Simulation summary

At the r2SCAN, for the best-conducting or the mean polarisation level, D019 Ti3Ga (P63/mmc) (remark: above a zero of ε1 at 0.38 eV that is too damped to count) shows an energy of the lowest plasmon for the best-conducting or the mean polarisation of 16.19 eV.
According to r2SCANh, orthorhombic cadmium zinc sulfide CdZn2S3 (No. 43) has a volume of 21.3 Å³ per atom.